{"formula": "Ge–Si oxidation reaction between HO2⁻ and the GeH(GeH3)2–SiH3 molecular cluster model of SiGe in aqueous solution", "case": "with 3 extra water molecules treated explicitly, 1 mol L⁻¹ etchant, oxidation via a multistep mechanism", "xc": "r2SCAN-D4/SMD//B3LYP-D4", "remark": "this method missed its lab check; ωB97M-V's barriers for Ge and SiGe are far above those from measured etch rates", "log10 of the pseudo-first-order Eyring rate constant per bond in s⁻¹ at 25 °C and 1 mol/L etchant": 7.3}
{"formula": "monoclinic ZrO2", "case": "Be_Zr defect, charge -1, spin 1/2, about C1 symmetry, nucleus: Zr with 7 O at 2.04 to 2.27 Å, 2.27 Å from the atom with the most spin", "xc": "r2SCAN on HSE06 geometries", "remark": "this charge is never the stable one; the isotropic part is numerically unsure by about 3 MHz; the isotropic part lacks core polarization; in a test radical the isotropic part was over 25% off the all-electron value", "⁹¹Zr isotropic hyperfine coupling constant [MHz]": 6.14}
{"formula": "interstitial carbon close to the interface of nitridated SiO2 on the polar faces of 4H-SiC", "case": "0.6 Å into the amorphous SiO2 from interface 2, the C face, (000-1), of 4H-SiC against nitrided SiO2, bonded to 1 N + 1 O + 1 Si at charge +2, bonded to 1 N + 1 O + 2 Si at charge -2", "xc": "TASK", "remark": "one site in one model; includes a wider rearrangement of the stack; the same calculation in HSE06 missed its lab check", "spacing of the (q/q−1) and (q+1/q) charge transition levels, U_eff = ε(q/q−1) − ε(q+1/q), at q = -1 [eV]": 0.59}
{"formula": "hexagonal La2O3", "sg": "No. 164", "case": "Y_La-O_i complex, charge -1, spin 1/2, about Cs symmetry, nucleus: La with 7 O at 2.28 to 2.77 Å, 4.65 Å from the atom with the most spin", "xc": "r2SCAN on HSE06 geometries", "remark": "this charge is never the stable one", "spin density integrated over the atom's Voronoi cell [electrons]": 0.002}
{"formula": "reaction H2* → 2 H* on Si-terminated Mo3Si(110) precovered with 17.7 H per nm²", "case": "slab area 1.35 × 10⁻¹⁴ cm² per cell", "xc": "harmonic transition-state theory on rev-vdW-DF2", "remark": "this method missed its lab check on clean surfaces' barriers; an adsorbed state may be short-lived; the layer rearranges into a higher form than its reference, and a lower one may exist; the search may have missed a lower arrangement of the layer", "lg(k_fwd/s⁻¹) at 200 °C": 8.0, "lg(k_fwd/s⁻¹) at 300 °C": 8.8, "lg(k_fwd/s⁻¹) at 400 °C": 9.5}
{"formula": "amorphous 3:2:1 indium-gallium-zinc oxide", "case": "O atom (bonded to 3 In and 1 Ga; 2.99 Å from the defect) (the higher in coupling of 2 such) at an O vacancy (charge 0; the missing O was bonded to 3 In and 1 Ga; nearest metals In at 1.9 Å, In at 2.1 Å, In at 2.4 Å, Ga at 2.4 Å and Ga at 3.7 Å)", "xc": "r2SCAN meta-GGA", "remark": "such values missed their lab check; a learned potential made the glass; it may ionize in a larger cell", "¹⁷O quadrupolar coupling constant C_Q [MHz]": 2.82, "EFG asymmetry parameter η": 0.33}
{"formula": "4H-SiC (P63mc) with Mn on 6.25% of the Si sites (3.0×10²¹ cm⁻³)", "case": "periodic array of neutral dopants, site beside 4 C (quasi-cubic), at the undoped r2SCAN lattice, a competing form, moved to the site beside 4 C (hexagonal), site symmetry 3m", "xc": "r2SCAN meta-GGA", "remark": "not checked against measurements", "excess energy over the preferred structure with the dopant on a site of 3m symmetry [eV]": 0.02, "mean NN distance dNN of Mn [Å]": 1.957, "min. NN distance of Mn [Å]": 1.952, "longest Mn nearest-neighbor bond length [Å]": 1.971, "magnitude of the Mn off-centring from the lattice site [Å]": 0.00, "magnetic moment per dopant atom [μ_B]": 3}
{"formula": "ordered Hf0.5Zr0.5O2", "sg": "No. 7", "case": "Al_Zr-La_Zr complex, polar orthorhombic phase, Hf and Zr in alternate (001) planes, charge -1, spin 1/2, about C1 symmetry, nucleus: Al with 4 O at 1.82 to 1.87 Å, part of the defect, 2.82 Å from the atom with the most spin", "xc": "HSE06 hybrid DFT", "remark": "this charge is never the stable one", "e²qQ/h of ²⁷Al [MHz]": -9.01, "EFG asymmetry parameter η": 0.83, "spin density integrated over the atom's Voronoi cell [electrons]": -0.006, "integrated s spin density inside the atomic PAW sphere [electrons]": -0.001, "l = 1 component of the spin population in the atom's PAW sphere [electrons]": -0.003, "d-orbital spin population in the atom's PAW sphere [electrons]": -0.001}
{"formula": "gaseous PdCp2", "case": "name: bis(cyclopentadienyl)palladium", "xc": "binary-encounter-Bethe (BEB) theory on Hartree-Fock orbitals with an ωB97M-V threshold", "remark": "not checked against measurements; a ground state's spin is unsure", "total electron-impact ionization cross section at 8 eV [Å²]": 0.539, "total electron-impact ionization cross section at 10 eV [Å²]": 1.71, "total electron-impact ionization cross section at 12 eV [Å²]": 3.24, "total electron-impact ionization cross section at 15 eV [Å²]": 5.62, "total electron-impact ionization cross section at 20 eV [Å²]": 10.9, "total electron-impact ionization cross section at 30 eV [Å²]": 18.9}
{"formula": "decomposition of surface-bound SiH(CH3)3 to surface-bound Si(CH3)3 and H on Ru(0001) with 5.9 coadsorbed CH3 per nm²", "case": "slab area 1.02 × 10⁻¹⁴ cm² per cell", "xc": "rev-vdW-DF2", "remark": "this method missed its lab check on clean surfaces' barriers; an adsorbed state may be short-lived", "activation energy (Ea) relative to the adsorbed reactant state [eV]": 0.25}
{"formula": "MgO", "case": "V_Mg defect, total magnetization (μB): 1 for q = -1, 0 for q = -2", "xc": "HSE06 hybrid DFT", "remark": "from an extrapolated curve; such barriers missed their lab check, and real ones can be far lower", "classical hole-capture energy barrier from the crossing of the configuration-coordinate curves, initial charge -2 [eV]": 0.01, "Marcus activation energy for hole capture by the defect in charge state -2 [eV]": 0.00}
{"formula": "loss of one H atom from adsorbed NH3 to the Ir(111) surface, leaving NH2* and H*, at a chlorine precoverage of 7.8 atoms per nm²", "case": "slab area 1.03 × 10⁻¹⁴ cm² per cell", "xc": "harmonic transition-state theory on r2SCAN+rVV10//rev-vdW-DF2", "remark": "the same calculation in rev-vdW-DF2 missed its lab check on clean surfaces' barriers; the layer rearranges into a higher form than its reference, and a lower one may exist; the search may have missed a lower arrangement of the layer", "lg(k_fwd/s⁻¹) at 200 °C": -7.3, "lg(k_fwd/s⁻¹) at 300 °C": -3.6, "lg(k_fwd/s⁻¹) at 400 °C": -1.1, "log10 of the reverse rate constant in s⁻¹ at 300 °C, per site at unit coverages": 9.2, "log10 of the reactive sticking coefficient at 300 °C, neglecting site blocking by the layer": -5.7}
{"formula": "the reaction AlH2(acac)* → AlH(acac)* + H* on Mo(110)", "case": "acac: acetylacetonate", "xc": "r2SCAN+rVV10//rev-vdW-DF2", "remark": "this method puts whole depositions too far uphill", "ΔE_rxn (species adsorbed separately) [eV]": -0.43}
{"formula": "monoclinic HfO2", "case": "Ti_Hf-Zr_Hf complex, charge -1, spin 1/2, about C1 symmetry, nucleus: O with 2 Hf at 2.00 to 2.09 Å and 1 Ti at 2.05 Å, 2.05 Å from the atom with the most spin", "xc": "HSE06 hybrid DFT", "l = 1 component of the spin population in the atom's PAW sphere [electrons]": 0.001}
{"formula": "amorphous In-Ga oxide (In:Ga = 3:1)", "case": "O atom (bonded to 2 In and 1 Ga at 1.85 to 2.09 Å), defect-free, quenched sample 7", "xc": "LAK on r2SCAN geometries", "remark": "such values missed their lab check; a learned potential made the glass", "¹⁷O quadrupolar coupling constant C_Q [MHz]": -3.53}
{"formula": "amorphous In-Zn-O with In:Zn = 2:1", "case": "O atom (bonded to 2 In and 1 Zn; 3.34 Å from the defect) at an O vacancy holding one H (charge -1; as H on metal; the missing O was bonded to 4 In; nearest metals In at 1.7 Å, In at 2.4 Å, In at 2.5 Å, In at 2.5 Å and Zn at 2.8 Å)", "xc": "HSE06 on r2SCAN geometries", "remark": "such values missed their lab check; a learned potential made the glass; it may ionize in a larger cell; metals trap two of the electrons, and in HSE06 such forms are almost never as stable as charge +1; includes a lasting rearrangement of the glass", "¹⁷O quadrupolar coupling constant C_Q [MHz]": 4.77}